Compound	Space group	Method	Result
NaOCN	R3m	r2SCAN	ω_max(Γ) without LO-TO splitting 2270 cm⁻¹; position of the strongest Raman peak between 120 and 400 cm⁻¹ 123 cm⁻¹; differential Raman cross-section per unit volume of the most intense peak between 120 and 400 cm⁻¹ 165.7 10⁻⁹ per cm and steradian; total Raman efficiency S_tot in the 120–400 cm⁻¹ window without LO lines 172.5 10⁻⁹ per cm and steradian; integrated intensity of the strongest Raman peak between 120 and 400 cm⁻¹ relative to the whole spectrum 72 %
KLi2ZrP2	P-3m1, trigonal	r2SCAN+rVV10	ω_max(Γ) without LO-TO splitting 470 cm⁻¹; minimum optical vibrational frequency 23 cm⁻¹; frequency ω for in-phase motion of potassium and its periodic copies 52 cm⁻¹
Li2CuIn	F-43m	r2SCAN	ω_max(Γ) without LO-TO splitting 390 cm⁻¹; minimum optical vibrational frequency 134 cm⁻¹; r.m.s. frequency √⟨ω²⟩ of the vibrational modes 248 cm⁻¹
SnS8F2	P1	r2SCAN	ω_max(Γ) without LO-TO splitting 530 cm⁻¹; differential Raman cross-section per unit volume of the most intense peak between 120 and 400 cm⁻¹ 723.4 10⁻⁹ per cm and steradian; total Raman efficiency S_tot in the 120–400 cm⁻¹ window without LO lines 3059.7 10⁻⁹ per cm and steradian; integrated intensity of the strongest Raman peak between 120 and 400 cm⁻¹ relative to the whole spectrum 10 %